Computed values

PBEsol on HSE06 geometries run on m-hafnium oxide, W-S pair (W_Hf–S_O), charge +1, spin 1/2, on the O site with 4 Hf at a mean 2.20 Å, about C1 symmetry, nucleus: Hf with 7 O at 2.03 to 2.25 Å, 3.27 Å from the atom with the most spin, mean of 2 alike finished: net spin on the atom (in its Voronoi cell) = 0.009 electrons
DD-PBE0 on HSE06 geometries run on 4H-SiC (space group P63mc), Al on Si's site next to Cl on C's site, 4H polytype, charge +1, spin 1/2, on the hexagonal site of C and the hexagonal site of Si, about Cs symmetry, nucleus: Si with 4 C at 1.89 to 1.91 Å and 1 Si at 2.64 Å, 2.64 Å from the atom with the most spin finished: net spin on the atom (in its Voronoi cell) = 0.051 electrons